At the LDA level, Ca2SeS [P4/mmm] (remark: doubtful: it includes the strain energy of another functional's geometry) shows an energy of mixing from CaS and CaSe in the Fm-3m structure of 16.28 meV/atom.